Calculations on a complex of an interstitial hydrogen atom and a titanium atom occupying a silicon lattice site (Hᵢ–Ti_Si) in 4H-SiC (Si site with quasi-cubic stacking, spin magnetic moments of 1 μB in the 0 charge state and 0 μB in the -1 charge state, with the 0 state in a metastable atomic configuration) with DD-r2SCAN (remark: one charge is never the lowest (negative U); such values missed their lab check) yield a vertical emission energy for radiative capture of an electron by the defect in charge state 0 of 2.14 eV, a Franck-Condon photoionization energy for electron release from charge -1 of 3.03 eV, an E_em^vert (h⁺ capture, initial q = -1) of 0.48 eV and a vertical photoionization energy for hole emission from charge state 0 of 1.36 eV.

With DFT (r2SCAN), we obtain for an O atom (bonded to 2 Ga and 1 Zn; 3.80 Å from the defect) at interstitial H (charge +1; as a hydroxyl; nearest metals Ga at 2.4 Å, Zn at 2.5 Å, Ga at 3.0 Å, Ga at 3.1 Å and Ga at 3.2 Å) in amorphous ternary oxide containing gallium and zinc in a mole ratio of 5 to 1 (remark: not checked against measurements; a learned potential made the glass; without the cell's charged background, about 0.2 eV higher per unit of positive charge; with the core hole its sign may differ) an O 1s binding energy shift in the initial-state approximation, relative to the O mean in the pristine film of -0.30 eV and an initial-state O 1s core-level binding energy shift relative to the same atom in the defect-free structure of 0.10 eV.